At the r2SCAN level, a Ga atom (bonded to 4 O; 2.39 Å from the defect) at an O vacancy holding two H (charge +2; as one H on metal and a hydroxyl; the missing O was bonded to 3 Ga; nearest metals Ga at 1.7 Å, Ga at 2.1 Å, Ga at 2.9 Å, Ga at 3.3 Å and Ga at 3.4 Å) in amorphous Ga2O3 (remark: not checked against measurements; a learned potential made the glass; without the cell's charged background, about 0.2 eV higher per unit of positive charge; with the core hole its sign may differ) shows a Ga 1s binding energy shift without final-state effects, relative to the Ga average in the defect-free film of 0.67 eV and an initial-state chemical shift of the Ga 1s XPS binding energy from the same atom's defect-free value of 0.65 eV.